Simulation summary

PBEsol on HSE06 geometries run on HfZrO₄ (hafnium zirconate) (Pc), Mg_Hf–W_Hf, polar orthorhombic phase, Hf and Zr in alternate (001) planes, charge -2, spin 1, about C1 symmetry, nucleus: Zr with 7 O at 2.07 to 2.31 Å, 3.4 Å from the atom with the most spin (remark: hardly checked against measurements for such a metal; the isotropic part is numerically unsure by about 3 MHz; the isotropic part lacks core polarization) finished: isotropic ⁹¹Zr HFCC = -6.32 MHz